Computed values

Formula, Space group, System, Functional, Computed energy gap [eV]
Y2Sb, P4/nmm, -, HSE, 0.00
BaAuF5, P-1, -, HSE, 3.58
InAlNi₈Sc₂, "Immm, no. 71", -, HSE12s, 0.00
CdNi₆Ta, "P4/mmm, no. 123", at the lattice parameters of TaNi₆In, LDA, 0.00
Al₂GaNP₂, "P3m1, no. 156", biaxially strained by +1% in the (0001) plane, r²SCAN, 0.60
ScBr₂I, "C2/m, no. 12", at the lattice parameters of TlBr₂I, HISS, 0.81
half-Heusler PtTiGe, "F4̄3m, no. 216", -, PBEsol+DMFT, 0.87
Cs₂PoI₆, "I4/m, no. 87", biaxially strained by +4.5% in the (001) plane, HSE, 2.02